Calculated properties

Calculations on triclinic indium gallium oxide InGa₇O₁₂ (space group P1̄, #2) with r2SCAN yield a calculated energy band gap of 2.79 eV.